Computed values

compound	space group	functional	remark	formation energy [eV per atom]
triclinic AgBi₃S₆	P1̄	DFT-PBEsol	-	-0.23
trigonal RbNaZn₂Sb₂	P3̄m1	DFT-HSE06	-	-0.43
tetragonal HfNbAg	P4/nmm	optB88-vdW	-	-0.08
Mg2CdZnO4	P-4m2	DFT-r2SCAN	-	-2.11
Al5As2Sb3	R3m	r2SCAN+SOC	-	-0.37
orthorhombic RbCuO₂	Cmcm	DFT-HSE06	-	-0.94
trigonal Ti₄Si₂CN	P3̄m1	DFT-HSE06	-	-1.10
tetragonal Cs₂Sr₂SbAs	P4mm	PET-OMAD-S (machine-learned potential)	-	-0.81
Sc8Si3C3	C2	DFT (LDA)	doubtful: it includes the strain energy of another functional's geometry	-0.52
WB4	P63/mmc	DFT-r2SCAN	-	-0.24
NaInTiF6	P312	DFT-HSE06	-	-3.08
tetragonal MgB₂C₂	I4/mcm	DFT-PBEsol	-	-0.02
cubic Hf₄GeC₃	Pm3̄m	PET-OMAD-S (machine-learned potential)	-	-0.54
tetragonal CaPdIn₅	P4/mmm	DFT-HSE06	doubtful: it includes the strain energy of another functional's geometry	-0.45
Na2BaSnCl6	R3	DFT-r2SCAN	-	-2.02
rhombohedral Zn₂HgO₃	R3̄m	r2SCAN+D3(BJ)-ATM	-	-1.16